Computed values

With r2SCAN meta-GGA, we obtain for SrZn2Al5 (Immm) a PDOS(EF) of strontium 4d orbitals per eV per atom of Sr of 0.18, a PDOS(EF) of zinc 3d orbitals per eV per atom of Zn of 0.009 and a PDOS(EF) of aluminum 3p orbitals per eV per atom of Al of 0.16.

Calculations on Ga4CoTi5 (P4/mmm) with r2SCAN meta-GGA yield a net magnetization of 0.00 μB/atom.

With r2SCAN meta-GGA, we obtain for Ga2PdRhLa (I-4m2) a n(Pd 4d) per atom summed over filled states of 9.2, an occupied Pd 4d band center relative to the Fermi level of -3.68 eV, a n(Ga 4s) per atom summed over filled states of 1.1, an occupied Ga 4s band center relative to the Fermi level of -6.86 eV, a n(Ga 4p) per atom summed over filled states of 2.1 and an occupied Ga 4p band center relative to the Fermi level of -2.79 eV.

With r2SCAN meta-GGA, we obtain for alpha-Zn2SiO4 an electronic band gap at the r2SCAN level without SOC of 3.49 eV. As measured, it has a band gap of 5.4 eV (willemite).

With r²SCAN+rVV10 shifted to the HSE06 gap, we obtain for C8H8F4I2N2 (P2_1/c) a refractive index n (λ → ∞) of 1.70, an electronic contribution to the dielectric constant of 2.89, a 589 nm refractive index of 1.73, a zero-frequency electronic birefringence Δn(0) of 0.324, a refractive-index anisotropy at 589 nm of 0.355 and a reciprocal dispersive power of 36.

Calculations on InScCa (Pnma) with r2SCAN meta-GGA yield a reflectance at a wavelength of 450 nm of 49 %, a reflectance at a wavelength of 550 nm of 60 %, a reflectance at a wavelength of 633 nm of 58 % and a reflectance at a wavelength of 650 nm of 58 %.

With r2SCAN meta-GGA, we obtain for AlCuPdZr (P-6m2) an electric field gradient Vzz at Pd of -3.13 ×10²¹ V/m², an EFG asymmetry parameter η at the Pd site of 0.00, a magnitude of the Pd quadrupole coupling constant of 49.9 MHz, a maximum palladium nuclear quadrupole resonance (NQR) frequency of 15.0 MHz, an electric field gradient Vzz at Cu of 0.88 ×10²¹ V/m² and an EFG asymmetry parameter η at the Cu site of 0.00.

With r²SCAN+U, we obtain for Sm2CuS2O14Te2 (P-1) an average atomic basin volume of samarium from Bader analysis of 15.1 Å^3, an average atomic basin volume of copper from Bader analysis of 8.9 Å^3, an average atomic basin volume of tellurium from Bader analysis of 18.3 Å^3, an average atomic basin volume of sulfur from Bader analysis of 3.5 Å^3 and an average atomic basin volume of oxygen from Bader analysis of 14.8 Å^3.

With r2SCAN meta-GGA, we obtain for InGa4Al (C2/m) a PDOS(EF) of indium 5s orbitals per eV per atom of In of 0.12, a PDOS(EF) of indium 5p orbitals per eV per atom of In of 0.23, a PDOS(EF) of gallium 4s orbitals per eV per atom of Ga of 0.077, a PDOS(EF) of gallium 4p orbitals per eV per atom of Ga of 0.30 and a PDOS(EF) of aluminum 3p orbitals per eV per atom of Al of 0.22.

Calculations on Cr4FeCuSe8 (F-43m) with HSE06 hybrid DFT yield a calculated minimum direct band gap of 1.22 eV.

Calculations on ZrLiRbS3 (Cmcm) with r2SCAN meta-GGA yield a conduction-band density-of-states effective mass of 1.8 mₑ, a NC (300 K) of 6.1e+19 cm^-3, a spacing of the two lowest CBs of 0.87 eV, an effective hole mass of 0.62 mₑ, a hole DOS effective mass of 1.0 mₑ and a 300 K effective density of valence-band states NV of 2.6e+19 cm^-3.

With r2SCAN meta-GGA, we obtain for MgEr2Ge2 (P4/mbm) a DOS(EF) of 0.25 per eV per atom.